First-principles data

Q: What does DFT-r2SCAN give for Y4Al2P in C2/m?
A: The log moment slope with log volume is 0.04 and the hydrostatic bulk modulus is 62.3 GPa.

Task: estimate the r²SCAN+U result for Mg$_{2}$FeTaO$_{6}$ in P2$_{1}$/m, No. 11.
Answer: hole mass (along b) 2.7 m_e, hole mass (at 17° from a) 4.7 m_e and hole mass (at 17° from the normal to the ab plane) 14 m_e